Task: estimate the PW91 result for a neutral In vacancy (V_In) in Heusler LiAg2In (#225) (32-atom supercell, elemental reference states).
Answer: ΔE_f 1.42 eV

Q: What does PET-OMat-S (machine-learned potential) give for a neutral Se vacancy (V_Se) in stannite Cu2CdSnSe4 (#121) (32-atom supercell, elemental reference states)?
A: The ΔE_f is 1.44 eV.

Task: estimate the MACE-MPA-0 (machine-learned potential) result for neutral Zn on the S site (Zn_S) (site 5 of 6) in CdZnS2 (#6) (24-atom supercell, elemental reference states).
Answer: ΔE_f 3.49 eV

Task: estimate the r2SCAN+D3(BJ) result for neutral Nb on the Mo site (Nb_Mo) in MoNbS4 (#187) ((0001) biaxial strain ε = -1.2%, 24-atom cell, relative to the pure elements).
Answer: ΔE_f -0.50 eV

Task: estimate the SevenNet-l3i5 (machine-learned potential) result for a neutral Fe vacancy (next to 2 Co and 6 Fe) in Fe7Co (Im-3m) (32-atom cell, Fe-rich).
Answer: ΔE_f 1.49 eV

Task: estimate the PET-OMAD-S (machine-learned potential) result for neutral H in an interstitial position (H_i) in B27-TiB (32-atom cell, B-rich growth conditions).
Answer: ΔE_f -0.52 eV

Q: What does MACE-MPA-0 (machine-learned potential) give for a neutral native Nb interstitial (Nb_i) in BaPbNb2O6 (#123) (30-atom supercell, elemental reference states)?
A: The ΔE_f is 3.42 eV.

Task: estimate the DFT (PBE) result for a neutral Rb vacancy (V_Rb) (site 1 of 8) in Rb (#1) (24-atom supercell, elemental reference states).
Answer: ΔE_f 0.22 eV

Task: estimate the r2SCAN meta-GGA result for neutral C in an interstitial position (C_i) in BaPtSi3 (#107) (25-atom supercell, elemental reference states).
Answer: ΔE_f 1.28 eV

Task: estimate the SevenNet-l3i5 (machine-learned potential) result for neutral Sb on the Al site (Sb_Al) (next to 3 As and 1 Sb) in In4Al2As3Sb3 (#1) (24-atom supercell, elemental reference states).
Answer: ΔE_f 1.37 eV

Task: estimate the DFT (PBE) result for a neutral Mo-on-Nb antisite in NbMoCN (P3m1) (36-atom cell, from the pure elements).
Answer: ΔE_f 0.99 eV

Q: What does PBEsol+D3(BJ) give for a neutral Al vacancy (V_Al) (site 2 of 2) in In3GaAl2As6 (#156) (36-atom supercell, elemental reference states) (remark: doubtful: it includes the strain energy of another functional's geometry)?
A: The ΔE_f is 3.14 eV.

Q: What does PBE+D3(BJ) give for neutral S on the Ta site (S_Ta) (next to 6 Se) in TaNbSSe3 (#156) (36-atom supercell, elemental reference states)?
A: The ΔE_f is 3.91 eV.

Task: estimate the DFT (PBEsol) result for a neutral N vacancy (V_N) (site 1 of 2) in HfTiN2Cl2 (#25) (24-atom supercell, elemental reference states) (remark: doubtful: it includes the strain energy of another functional's geometry).
Answer: ΔE_f 3.53 eV

Task: estimate the PBE+D3(BJ) result for a neutral Ag vacancy (V_Ag) in AgSe (#216) (32-atom cell, Ag-rich growth conditions) (remark: doubtful).
Answer: ΔE_f 0.66 eV

Q: What does DFT (PBE) give for a neutral Al vacancy (V_Al) in RhAl3 (#221) (32-atom cell, Al-rich growth conditions) (remark: doubtful: it includes the strain energy of another functional's geometry)?
A: The ΔE_f is 0.09 eV.

Task: estimate the DFT (PBE) result for neutral Cu on the Sr site (Cu_Sr) in SrCaCu2O4 (#139) (32-atom supercell, elemental reference states).
Answer: ΔE_f 6.58 eV

Task: estimate the r2SCAN meta-GGA result for a neutral native Al interstitial (Al_i) in In4AlAs2Sb3 (#8) (30-atom supercell, elemental reference states) (remark: doubtful: it includes the strain energy of another functional's geometry).
Answer: ΔE_f 2.04 eV

Q: What does SevenNet-l3i5 (machine-learned potential) give for a neutral F vacancy (V_F) (next to 1 Na and 1 Zr) in Na3ZrF8 (#63) (24-atom supercell, elemental reference states)?
A: The ΔE_f is 1.55 eV.

Q: What does SevenNet-l3i5 (machine-learned potential) give for a neutral O vacancy (V_O) (site 1 of 4) in KLaTi2O6 (#8) (30-atom supercell, elemental reference states)?
A: The ΔE_f is 4.75 eV.

Task: estimate the MACE-MPA-0 (machine-learned potential) result for a neutral P vacancy (V_P) (next to 3 Mo and 3 W) in TaWMo2P4 (#8) (24-atom supercell, elemental reference states).
Answer: ΔE_f 2.57 eV

Q: What does DFT (PBEsol) give for a neutral Mn vacancy in a sheet of H2MnO2 (35-atom cell, from the pure elements) (remark: not the ground state)?
A: The ΔE_f is -0.56 eV.

Q: What does SevenNet-l3i5 (machine-learned potential) give for a neutral O vacancy (V_O) in TiSiN2O (#9) (30-atom supercell, elemental reference states)?
A: The ΔE_f is 6.21 eV.

Q: What does r2SCAN meta-GGA give for a neutral Ge vacancy (V_Ge) in Sr2Ni2SiGe (#25) (24-atom supercell, elemental reference states) (remark: doubtful: it includes the strain energy of another functional's geometry)?
A: The ΔE_f is 2.10 eV.